DFT results

Q: What does ωB97X-D3(BJ) give for the gas-phase protolysis RhCp(CO)2 + CH3C(O)OH → Rh(CH3C(O)O)(CO)2 + CpH?
A: The reaction entropy at 298 K and 1 bar is -10.2 J/(mol K) and the zero-point contribution to the reaction enthalpy is -3.2 kJ/mol.

Task: estimate the rev-vdW-DF2 result for SiH2Cl2 on Si-terminated tetragonal WSi2(112) in the presence of preadsorbed tungsten (18.5 × 10¹⁴ atoms/cm²) (supercell area of 1.24 nm²) (remark: this method missed its lab check on clean surfaces; the surface itself rearranges; an adsorbed state may be short-lived; it may split as it lands; the layer is metastable).
Answer: adsorption energy (negative if bound) -3.84 eV

Q: What does PBEsol ΔSCF on HSE06 geometries give for a Zn atom (bonded to 3 O at 1.90 to 2.07 Å and 1 N at 2.00 Å; bonded to the added N; 1.1 Å into the amorphous InGaZnO4 from the interface) at an O vacancy with added N (charge -1; at the interface) in a stack of non-crystalline SiO2 layer over a non-crystalline InGaZnO4 underlayer (remark: atoms' shifts narrowly missed their lab check; one small model of the interface; includes a wider rearrangement of the stack)?
A: The core-level Zn 2p binding-energy shift (relative to the same atom without the defect) is -0.31 eV, the initial-state part of the Zn 2p shift (relative to the same atom without the defect) is -0.04 eV and the final-state (screening) part of the Zn 2p shift (relative to the same atom without the defect) is -0.27 eV.

Task: estimate the r2SCAN on HSE06 geometries result for Hg_Si in 4H-CSi (P63mc, No. 186) (4H polytype, charge -1, spin 1/2, on the hexagonal site of Si, about C1 symmetry, nucleus: C with 3 Si at 1.82 to 1.85 Å and 1 Hg at 2.17 Å, 3.51 Å from the atom with the most spin).
Answer: net spin on the atom (in its Voronoi cell) 0.181 electrons

Task: estimate the r2SCAN-D4/SMD//B3LYP-D4 result for the aqueous cleavage of the Si-O bond of Si(OH)2F-OH by HF2⁻ with NH4⁺ (microsolvated by 3 additional H2O, c(preassociated etchant) = 1 mol/L, associative path) (remark: this method missed its lab check).
Answer: Gibbs energy barrier at 25 °C (largest rise from the reactants or any minimum reached first) 30.3 kJ/mol and log10 of the Eyring rate per bond in s⁻¹ (25 °C, 1 mol/L of preassociated etchant) 7.5

Q: What does r2SCAN+rVV10 give for CF2 on alpha-cristobalite SiO2(101) bearing 4.9 surface Si-H bonds per nm² (non-dissociative adsorption, θ = 0.61 nm⁻²) (remark: at best metastable, as a reacted form is lower in r2SCAN+rVV10)?
A: The shortest nonbonded distance from adsorbate C to surface Si is 3.51 Å and the largest change in C-F bond length on adsorption is -0.001 Å.

Task: estimate the HSE result for vanadium incorporated on the Ga sublattice in GaInO4Zn (P2/m, No. 10) (Ga and Zn ordered in rows, charge 0, spin 1, about Cs symmetry, nucleus: O with 1 V at 1.89 Å, 2 Zn at 1.98 Å and 1 Ga at 2.15 Å, 1.89 Å from the atom with the most spin).
Answer: net p spin on the atom (in its PAW sphere) -0.007 electrons

Task: estimate the rev-vdW-DF2 on r2SCAN+rVV10 geometries result for one N2 molecule in Zr2Al2O7 glass (lowest-energy site in one cell, centered 1.81 Å from the nearest atom of the pristine glass, shortest contact N–O 2.40 Å) (remark: not checked against measurements; a learned potential made the glass; bonds of the glass change; for the intact gas, which may also react with the glass).
Answer: solution energy (from the free gas, negative if bound) 1.07 eV

Q: What does r2SCAN+rVV10 give for the reaction Se-Se + HCl → Se-Cl + H-Se of one molecule with one Se-Se bond in amorphous GeSe2 (at one 2.35 Å bond picked as typical, with the attacked Se bonded to 1 Se and 1 Ge, and the leaving Se to 1 Se and 1 Ge at an angle of 96° to the bond) (remark: barely checked against measurements; a learned potential made the glass; other bonds change too; probably about 0.2 eV too low, to judge by coupled cluster on molecules; the highest of 2 saddles; the attacked bond doesn't fully break)?
A: The transition-state energy (relative to the free gas and the empty glass) is 1.32 eV and the activation barrier (from the molecule's lowest state beside the bond) is 1.57 eV.

Task: estimate the r2SCAN+rVV10//rev-vdW-DF2 result for I adatom on Rh(111) precovered with 6.0 Cl atoms per nm² (supercell area of 1.01 nm²) (remark: the same calculation in rev-vdW-DF2 missed its lab check on clean surfaces; the slab's lower magnetic state isn't used).
Answer: adsorption energy (negative if bound) -2.93 eV and change in adsorption energy from the clean surface (positive if weaker) 0.69 eV

Q: What does HSE06 + one-dimensional multiphonon theory give for Co_La in A-La2O3 (total magnetic moment 5 μB for q = +1 and 4 μB for q = 0) (remark: the host also self-traps holes; such values missed their lab check badly, and real capture can be far faster)?
A: The direct multiphonon capture cross-section at 300 K (hole capture at charge 0) is 5.4e-15 cm², the direct multiphonon capture cross-section at 150 K (hole capture at charge 0) is 8.9e-15 cm², the direct multiphonon capture cross-section at 450 K (hole capture at charge 0) is 3.8e-15 cm², the direct multiphonon capture coefficient at 300 K (hole capture at charge 0) is 4.2e-08 cm³/s and the activation energy of the capture cross-section near 300 K (hole capture at charge 0) is -0.02 eV.

Q: What does r2SCAN ΔSCF give for the Cu_Ga-Li_i associate in AsGa (charge -1, atom: As with 1 Cu at 2.42 Å, 3 Ga at 2.43 to 2.46 Å and 1 Li at 2.69 Å, 2.4 Å from the defect) (remark: such values missed their lab check; one k-point can split like atoms by about 0.3 eV)?
A: The core-level As 3d binding-energy shift (relative to the perfect crystal) is -0.55 eV, the initial-state part of the As 3d shift (relative to the perfect crystal) is -0.55 eV and the final-state (screening) part of the As 3d shift (relative to the perfect crystal) is 0.00 eV.

Task: estimate the r2SCAN+rVV10 result for CF2 adsorbed on bare RuO2(110) (coverage 0.85 per nm², intact) (remark: the slab's magnetism is unchecked; the slab's magnetism is probably much exaggerated).
Answer: shortest bond from adsorbate C to surface Ru 2.16 Å, shortest bond from adsorbate C to surface O 1.35 Å and largest change in C-F bond length on adsorption 0.051 Å

Task: estimate the r²SCAN result for B substituting for Ga at a c-type threading screw dislocation (TSD) in GaN (P63mc, No. 186) (b = [0001], line direction [0001], lowest-energy core found, one defect every 10.4 Å along the line) (remark: this method missed its lab check in Si; the core shifts or is rebuilt, so it depends on the defects' spacing).
Answer: binding energy to the dislocation (positive if they attract, Fermi level 1.02 eV above the valence band) 2.50 eV and binding energy to the dislocation (positive if they attract, Fermi level 2.25 eV above the valence band) 2.20 eV

Q: What does LDA on r2SCAN+rVV10 geometries give for a shorted capacitor of tetragonal (P4mm) KNbO3 (001) between Rh(001) electrodes (16 cation planes thick, ending in NbO2 below and KO above, fcc Rh strained to fit the film, abrupt single-domain model, polarized toward the top interface) (remark: not checked against measurements; sensitive to the k-mesh; a band edge is near the Fermi level in r2SCAN+rVV10, so carriers may spill into the film)?
A: The out-of-plane electric field in the film (negative if it opposes the polarization) is -0.5 MV/cm.

Q: What does LAK with a full core hole on r2SCAN geometries give for an O atom (neighbours Ga at 1.79 Å (which has 4 O), Ga at 1.97 Å (5 O), In at 2.11 Å (6 O)) in indium gallium oxide (amorphous, 1 In per 2 Ga) (pristine, quenched model 7, 1 eV broadening, energies calibrated against the measured ZnO peak) (remark: not checked against measurements; a learned potential made the glass)?
A: The peak cross-section of the O K-edge absorption (1st of 4 peaks) is 1.14 Mb, the peak cross-section of the O K-edge absorption (2nd of 4 peaks) is 0.89 Mb, the peak cross-section of the O K-edge absorption (3rd of 4 peaks) is 0.68 Mb and the peak cross-section of the O K-edge absorption (4th of 4 peaks) is 0.42 Mb.